{"compound": "Zn₂Si₂PAs₃", "space_group": "C2, No. 5", "system": "biaxially strained by +1% in the (001) plane", "method": "r²SCAN", "remark": "without LO-TO splitting", "highest-frequency Γ mode without LO–TO splitting [1/cm]": 444}
{"compound": "AsPO2F6", "space_group": "P-1", "method": "r2SCAN+D3(BJ)", "lattice constant a [Å]": 5.413, "unit-cell parameter b [Å]": 6.956, "cell parameter along the c axis [Å]": 7.086, "mass density [g cm⁻³]": 3.260, "mean nearest-neighbor separation [Å]": 1.609, "minimum first-shell coordination distance d_min of F [Å]": 1.511}
{"compound": "BiK₂IO₆", "space_group": "Fm3̄m, No. 225", "method": "LDA", "heat of formation [eV/atom]": -1.29}
{"compound": "Mg-Hf-Pt-Zn compound MgHfPt₄Zn₂", "space_group": "P4/mmm, No. 123", "method": "GAM", "volume [Å³/atom]": 16.2}